Calculated properties

HSE06 at r2SCAN's lattice predicts that a C interstitial (C_i) in beta-Si3N4 (charge +4, Cs symmetry, local vibrational mode: the 2nd highest of 2) has a harmonic wavenumber of 1424 cm-1. r2SCAN+rVV10 predicts that the reaction Si-O + H2O → Si-OH + H-O of one molecule with one Si-O bond in Hf2Si2O5N2 (amorphous) (at one reaction site screened for a low transition-state energy, with a 1.64 Å bond, first shell of attacked Si: 3 O and 1 N, of leaving O: 1 Si and 2 Hf at 90° and 138° from that bond) (remark: a learned potential made the glass; other bonds change too) has a zero-point correction to the energy of the molecule beside the bond before it reacts (relative to the free gas and the empty glass) of 0.13 eV.